- Nb2PS10 (space group P2_12_12), point defect V_P: HSE06 hybrid DFT acceptor level (0/−1) above E_v 1.16 eV, acceptor level (0/−1) below E_c 1.20 eV
- NaAlSiO4 (space group Pca2_1), point defect Si_Al, site 4a at 0.03 0.94 0.75: DD-RSH-CAM (remark: further charges may be stable) transition level (+1/−1) above E_v 8.58 eV, transition level (+1/−1) below E_c 1.09 eV
- α-quartz germanium dioxide (space group P3_121), Al_Ge–Hf_Ge center: HSE06 hybrid DFT (remark: the host may rearrange around Al_Ge–Hf_Ge(+1)) donor level (+1/0) above E_v 0.46 eV, donor level (+1/0) below E_c 5.00 eV
- HfO2 (space group Pca21), Ag on Hf's site: HSE06 hybrid DFT donor level (+1/0) above E_v 0.28 eV, donor level (+1/0) below E_c 5.80 eV, acceptor level (0/−1) above E_v 1.12 eV, acceptor level (0/−1) below E_c 4.96 eV, double acceptor level (−1/−2) above E_v 1.72 eV, double acceptor level (−1/−2) below E_c 4.37 eV
- 2H-copper scandium oxide, point defect Cl_O: HSE06 hybrid DFT (remark: further charges may be stable) transition level (+1/−1) above E_v 2.83 eV, transition level (+1/−1) below E_c 0.84 eV
- Mg2In2Se5 (space group P-3m1), point defect V_In: HSE06 hybrid DFT (remark: further charges may be stable) transition level (+1/−1) above E_v 0.59 eV, transition level (+1/−1) below E_c 0.85 eV, transition level (−1/−3) above E_v 1.30 eV, transition level (−1/−3) below E_c 0.15 eV
- YBi(PO4)2 (space group I-4m2), point defect H_i: r2SCAN with HSE06 band edges transition level (+1/−1) above E_v 3.88 eV, transition level (+1/−1) below E_c 2.36 eV
- β-Si3N4 (space group P63/m), Ge on Si's site next to interstitial H: PBE0 (remark: some electrons of Ge_Si–H_i(-3) may be the host's own) transition level (−1/−3) above E_v 5.90 eV
- Ca4GeN4 (space group P2_1/c), point defect La_Ca, site 4e at 0.05 0.08 0.38: HSE06 hybrid DFT donor level (+1/0) above E_v 2.43 eV, donor level (+1/0) below E_c 0.02 eV
- CuZn2GaS4 (space group I-42m), point defect Mg_Cu: r2SCAN with HSE06 band edges donor level (+1/0) above E_v 2.60 eV, donor level (+1/0) below E_c 0.03 eV
- Ba8Al10O5(BO3)12 (space group P-1), point defect K_Ba, site 2i at 0.28 0.45 0.86: r2SCAN with HSE06 band edges (remark: further charges may be stable) acceptor level (0/−1) above E_v 1.86 eV, acceptor level (0/−1) below E_c 4.39 eV
- zirconia (space group P4_2/nmc), point defect Ru_i: r2SCAN with HSE06 band edges (remark: further charges may be stable) transition level (+4/+3) above E_v 1.70 eV, transition level (+4/+3) below E_c 4.01 eV, triple donor level (+3/+2) above E_v 2.27 eV, triple donor level (+3/+2) below E_c 3.44 eV, transition level (+2/0) above E_v 4.28 eV, transition level (+2/0) below E_c 1.42 eV